formula & space group & case & functional & remark & result \\
\hline
La3AgSnSe7 & P63 & I_Se defect (site 2 of 3), sublattice concentration 1/14 & r²SCAN & doubtful: the moment doesn't fit the electron count, so bands are partly filled on this k-mesh & total spin moment ms of the cell 0.884 μB; largest atomic spin magnetic moment 0.136 μB \\
Al4P3As & Amm2 & neutral As vacancy, 32-atom cell & v2-sregTM & - & total spin moment ms of the cell 0.999 μB; largest atomic spin magnetic moment 0.063 μB \\
Gd2NCl3 & Pbcn & V_Cl× defect (8-fold site), 24 atoms/cell & mBEEF & doubtful & total spin moment ms of the cell 57 μB \\
Pb3O4 & P42/mbc & Mn_Pb defect (3-fold site), sublattice concentration 1/12 & r²SCAN & doubtful: the moment doesn't fit the electron count, so bands are partly filled on this k-mesh & total spin moment ms of the cell 3.326 μB; largest atomic spin magnetic moment 3.213 μB \\